Simulation summary

Q: What does r²SCAN+rVV10 give for a surface P atom (bonded to 3 Ga; level with the surface's top heavy atom; one of 6 alike) of pristine GaP(110)?
A: The minimum P–Ga bond length is 2.31 Å and the largest bonded P–Ga distance is 2.37 Å.